1. Mo(NH2)Cl3* → MoCl3* + NH2* on the Mo/N-terminated β-Mo2N(001) surface: harmonic transition-state theory on optB88-vdW//rev-vdW-DF2 (remark: the same calculation in rev-vdW-DF2 missed its lab check on barriers) log10 of the forward rate constant in s⁻¹ at 200 °C 2.1, log10 of the forward rate constant in s⁻¹ at 300 °C 4.0, log10 of the forward rate constant in s⁻¹ at 400 °C 5.4, log10 of the reverse rate constant in s⁻¹ at 300 °C, per site at unit coverages 8.8
2. reaction MoH2(EtCp)2* → MoH(EtCp)2* + H* on Mo(110): harmonic transition-state theory on optB88-vdW//rev-vdW-DF2 (remark: the same calculation in rev-vdW-DF2 missed its lab check on barriers; it probably has a faster way to split) log10 of the forward rate constant in s⁻¹ at 200 °C 12.0, log10 of the forward rate constant in s⁻¹ at 300 °C 12.2, log10 of the forward rate constant in s⁻¹ at 400 °C 12.4, log10 of the reverse rate constant in s⁻¹ at 300 °C, per site at unit coverages 10.1, log10 of the reactive sticking coefficient at 300 °C 0.0
3. reaction Ti(CH3NCH2)(N(CH3)2)2(Cp)* → Ti(N(CH3)2)2(Cp)* + CH3NCH2* on Si-terminated C49-TiSi2(021) (axes a < c < b): harmonic transition-state theory on r²SCAN+rVV10//rev-vdW-DF2 (remark: the same calculation in rev-vdW-DF2 missed its lab check on barriers) log10 of the forward rate constant in s⁻¹ at 200 °C 3.7, log10 of the forward rate constant in s⁻¹ at 300 °C 5.2, log10 of the forward rate constant in s⁻¹ at 400 °C 6.2, log10 of the reverse rate constant in s⁻¹ at 300 °C, per site at unit coverages -2.8
4. the reaction NH3* → NH2* + H* on Rh(111) precovered with 7.9 NH per nm², 1.01 nm² cell: harmonic transition-state theory on optB88-vdW//rev-vdW-DF2 (remark: the same calculation in rev-vdW-DF2 missed its lab check on clean surfaces' barriers; the layer rearranges into a higher form than its reference, and a lower one may exist) log10 of the forward rate constant in s⁻¹ at 200 °C -1.1, log10 of the forward rate constant in s⁻¹ at 300 °C 1.0, log10 of the forward rate constant in s⁻¹ at 400 °C 2.5, log10 of the reverse rate constant in s⁻¹ at 300 °C, per site at unit coverages 10.9, log10 of the reactive sticking probability at 300 °C, assuming no blocking by the layer -10.3
5. elementary step cyclo[C(C(C)(CH3))CHCHC(CH2)CHCH]* -> cyclo[C(C(C)(CH3))CHCC(CH2)CHCH]* + H* on the Ru(0001) surface: harmonic transition-state theory on optB88-vdW//rev-vdW-DF2 (remark: the same calculation in rev-vdW-DF2 missed its lab check on barriers) log10 of the forward rate constant in s⁻¹ at 200 °C 4.2, log10 of the forward rate constant in s⁻¹ at 300 °C 5.8, log10 of the forward rate constant in s⁻¹ at 400 °C 6.9, log10 of the reverse rate constant in s⁻¹ at 300 °C, per site at unit coverages 8.2
6. splitting of adsorbed Ta(NH)I into adsorbed TaNI and one hydrogen adatom on the nitrogen-terminated (10-11) plane of epsilon-phase TaN: harmonic transition-state theory on RPBE//rev-vdW-DF2 log10 of the forward rate constant in s⁻¹ at 200 °C 3.9, log10 of the forward rate constant in s⁻¹ at 300 °C 5.5, log10 of the forward rate constant in s⁻¹ at 400 °C 6.6, log10 of the reverse rate constant in s⁻¹ at 300 °C, per site at unit coverages 0.6
7. conversion of adsorbed C2H5 and adsorbed oxygen into adsorbed CH3CH and adsorbed OH on Ir(211): harmonic transition-state theory on RPBE//rev-vdW-DF2 log10(kf/s⁻¹) at 200 °C, per site at unit coverages -1.1, log10(kf/s⁻¹) at 300 °C, per site at unit coverages 1.4, log10(kf/s⁻¹) at 400 °C, per site at unit coverages 3.3, log10 of the reverse rate constant in s⁻¹ at 300 °C, per site at unit coverages -0.8
8. elementary step SiClI2* → SiClI* + I* on the Ru/Si-terminated (110) surface of RuSi in the CsCl structure type: harmonic transition-state theory on rev-vdW-DF2 (remark: this method missed its lab check on barriers) log10 of the forward rate constant in s⁻¹ at 200 °C 7.5, log10 of the forward rate constant in s⁻¹ at 300 °C 8.4, log10 of the forward rate constant in s⁻¹ at 400 °C 9.0, log10 of the reverse rate constant in s⁻¹ at 300 °C, per site at unit coverages 8.7
9. the reaction H2* + Cl* → HCl* + H* on Al/Rh-terminated RhAl(110): harmonic transition-state theory on rev-vdW-DF2 (remark: this method missed its lab check on barriers) log10(kf/s⁻¹) at 200 °C, per site at unit coverages -0.2, log10(kf/s⁻¹) at 300 °C, per site at unit coverages 2.1, log10(kf/s⁻¹) at 400 °C, per site at unit coverages 3.8, log10 of the reverse rate constant in s⁻¹ at 300 °C, per site at unit coverages 9.7
10. elementary step *Al(acac)I → *Al(acac) + *I on the Al/Sc termination of Al3Sc(111), acac: acetylacetonate: harmonic transition-state theory on r²SCAN+rVV10//rev-vdW-DF2 (remark: the same calculation in rev-vdW-DF2 missed its lab check on barriers) log10 of the forward rate constant in s⁻¹ at 200 °C 9.5, log10 of the forward rate constant in s⁻¹ at 300 °C 10.3, log10 of the forward rate constant in s⁻¹ at 400 °C 10.8, log10 of the reverse rate constant in s⁻¹ at 300 °C, per site at unit coverages 10.4
11. dissociation of adsorbed AlH2(N(CH3)3) into adsorbed AlH2 and adsorbed N(CH3)3 on Al-terminated Al3Ta(110): harmonic transition-state theory on RPBE//rev-vdW-DF2 log10 of the forward rate constant in s⁻¹ at 200 °C 7.5, log10 of the forward rate constant in s⁻¹ at 300 °C 8.5, log10 of the forward rate constant in s⁻¹ at 400 °C 9.2, log10 of the reverse rate constant in s⁻¹ at 300 °C, per site at unit coverages 9.3
12. *CH3OH → *CH2OH + *H on TaSi2(10-12) (Si-terminated): harmonic transition-state theory on RPBE//rev-vdW-DF2 log10 of the forward rate constant in s⁻¹ at 200 °C -0.1, log10 of the forward rate constant in s⁻¹ at 300 °C 2.2, log10 of the forward rate constant in s⁻¹ at 400 °C 3.8, log10 of the reverse rate constant in s⁻¹ at 300 °C, per site at unit coverages 2.2, log10 of the reactive sticking coefficient at 300 °C -14.4